When the initial uptake of MoCl5 after the inhibitor bis(dimethylamino)dimethylsilane (100 Pa; a layer with a one-molecule gap in each cell wherever it stays) on clean Cu(111) surface versus an a-SiO2 surface with 4.1 OH groups per nm² (precursor at 10 Pa) is calculated with transition-state theory on rev-vdW-DF2//r2SCAN+rVV10 (no better than guessing on published processes) (remark: this method missed its lab check on sticking probabilities; first steps on ideal surfaces, not a film's selectivity; one patch of a glass that a learned potential made; the slab has a lower form; this approach missed its lab check on selectivity), the log10 of the Cu(111)/SiO2 uptake rate ratio at 250 °C is 6.9.